Simulation summary

| Formula | Case | Method | Remark | Result |
|---|---|---|---|---|
| reaction Co(EtCp)* → Co* + (EtCp)* on Co/Si-terminated CoSi2(110) | - | r²SCAN+rVV10//rev-vdW-DF2 | this method puts whole depositions too far uphill | reaction energy with each species adsorbed separately -0.31 eV |
| Al(CH3)3I* → Al(CH3)3* + I* on D0₂₃-ZrAl3(110), Al-terminated | - | rev-vdW-DF2 | this method puts whole depositions too far uphill; an adsorbate has partly split | reaction energy with each species adsorbed separately -0.69 eV |
| (2×1)-reconstructed Si0.5Ge0.5(100) surface with each dimer atom terminated by one fluorine atom | etch step (*Si)SiF3 + *Ge-F → *Si-*Ge + SiF4(g), where the two that stay were already bonded before the step (SiF4 leaving, with a neighbour's F; once the site has reacted with 2 F2), Si center with initial d(Si–F) = 1.56, 1.58, 1.60 Å and d(Si–Si) = 2.33 Å, breaking the 2.33 Å bond, cell area 1.22 nm² | r²SCAN+rVV10 | this method missed its lab check on desorption; may include the relief of strain in an etched pit; one random arrangement of the alloy | reaction energy for infinitely separated products -0.02 eV |
| hydroxylated α-cristobalite SiO2(101) with 4.9 single silanols per nm² | reaction O-Co(C5H5)* + iPrOH → O-Co(OiPr)* + CpH (co-reactant's ligand exchange; following O-H* + CoCp2 → O-Co(C5H5)* + CpH; the grafted Co is bonded to one O and one OH of the surface), surface cell area 1.63 nm² | rev-vdW-DF2//r²SCAN+rVV10 | not checked against measurements; a second program differs on some of this step's energies; the reference surface isn't in its lowest form; the reference surface relaxed to a lower form | reaction energy after desorption of the gaseous product, relative to the separated reactants 0.45 eV; ΔE_rxn from the separated reactants to the adsorbed products, prior to desorption -0.38 eV; E_des of the gaseous product 0.82 eV |
| amorphous phase of La2Si2O7 | reaction La-O + HBr → La-Br + H-O of one molecule with one La-O bond, one 2.4 Å bond, chosen for its low-lying saddle point, between the attacked La (bonded to 9 O) and the leaving O (bonded to 1 Si and 2 La, at 103° and 134° to the bond) | rev-vdW-DF2 on r²SCAN+rVV10 geometries | the same calculation in r2SCAN+rVV10 missed its lab check on reaction energies; a learned potential made the glass; other bonds change too; the search is unsure in glasses with a metal; the molecule falls apart with no barrier; the attacked bond doesn't fully break | reaction energy ΔE referenced to the isolated molecule and the bare glass, negative if favorable -1.34 eV |
| MoCl4_ads + H_ads → MoCl3_ads + HCl_ads on mixed Mo/Si-terminated tetragonal MoSi2(110) | - | r²SCAN+rVV10//rev-vdW-DF2 | this method puts whole depositions too far uphill | reaction energy with each species adsorbed separately 1.49 eV |
| the reaction Ru(acac)2(CO)2* → Ru(acac)2(CO)* + CO* on Al/Ru-terminated RuAl(110) | acac: acetylacetonate | RPBE//rev-vdW-DF2 | this method puts whole depositions too far uphill | reaction energy with each species adsorbed separately -1.05 eV |
| the reaction HfCp(NH)Cl3* → HfCp(NH)Cl2* + Cl* on Hf/N-terminated HfN(100) | - | r²SCAN+rVV10//rev-vdW-DF2 | this method puts whole depositions too far uphill | reaction energy with each species adsorbed separately -0.02 eV |
| bare β-Ga2O3(010) | ligand transfer O* + Hacac → O-H* + acac*, which hands acac to a top Ga atom (originally bonded to 3 O), 1.37 nm² cell | r²SCAN+rVV10 | not checked against measurements; the surface is metastable, as it has a lower form | reaction energy relative to the separated reactants, surface in its most stable configuration found -3.84 eV |
| the reaction SiH2Cl2* → SiHCl2* + H* on Si-terminated NbSi2(10-12) precovered with 3.9 N(CH3)2 per nm² | 1.53 nm² cell | r²SCAN+rVV10//rev-vdW-DF2 | not checked against measurements; an adsorbed state may be short-lived; it may split as it lands; the surface itself rearranges; the layer rearranges into a higher form than its reference, and a lower one may exist | reaction energy with each species adsorbed separately -0.22 eV |
| otherwise adsorbate-free GaAs(110) surface | reaction C2H5* + H* → C2H6(g) (recombinative desorption) at two top atoms that face each other across a trough (Ga-C2H5 and As-H), surface cell area 1.35 nm² | HSE06-D3(BJ)//r²SCAN+rVV10 | not checked against measurements | energy of reaction to the separated products -0.51 eV; pre-desorption reaction energy (to adsorbed products) -0.83 eV; E_des of the gaseous product 0.32 eV |
| SiH2Cl2* → SiH2Cl* + Cl* step on NiSi(111) with Ni/Si termination and a dmap precoverage of 1.9 nm⁻² | 1.54 nm² cell, dmap: 1-dimethylamino-2-propoxide | rev-vdW-DF2 | not checked against measurements; an adsorbed state may be short-lived; only a state on top of the layer, and a chemisorbed one may have been missed; the layer has a lower arrangement that the search missed | reaction energy with each species adsorbed separately -1.37 eV |
| β-Si3N4(0001) with 6.0 NH2 and 6.0 NH per nm² | etch step (*N)2TiF2 + HF(g) + H2O(g) → (*N)TiF3 + *NH + H2O(g) (HF breaking the Ti-N back bond, with H2O as the proton's relay; once the site has reacted with 1 HF; Ti in place of the reacting Si atom; the site also has a dative bond to *NH2), 1.50 nm² cell | HSE06-D3(BJ)//r²SCAN+rVV10 | not checked against measurements | ΔEr from isolated reactants to desorbed products -0.72 eV; ΔE_rxn (separated reactants → adsorbed products, before desorption) -1.22 eV |
| the reaction CH3OH* → CH3* + OH* on Ru(0001) precovered with 1.3 (Cp) per nm² | 1.59 nm² cell | optB88-vdW//rev-vdW-DF2 | not checked against measurements | reaction energy with each species adsorbed separately -0.83 eV |
| reaction Al(CH3CH(CH2)CH3)3I* → Al(CH3CH(CH2)CH3)2I* + CH3CH(CH2)CH3* on Al/Cu-terminated θ-CuAl2(101) | - | r²SCAN+rVV10//rev-vdW-DF2 | this method puts whole depositions too far uphill | reaction energy with each species adsorbed separately -0.76 eV |
| amorphous phase of LaAlO3 | reaction Al-O + H2O → Al-OH + H-O of one molecule with one Al-O bond, mean of representative bonds, n = 3 | r²SCAN on r²SCAN+rVV10 geometries | the same calculation in r2SCAN+rVV10 missed its lab check on reaction energies; a learned potential made the glass; the search is unsure in glasses with a metal; many such bonds gave no path; at some sites the attacked bond doesn't fully break | reaction energy ΔE referenced to the isolated molecule and the bare glass, negative if favorable 0.59 eV |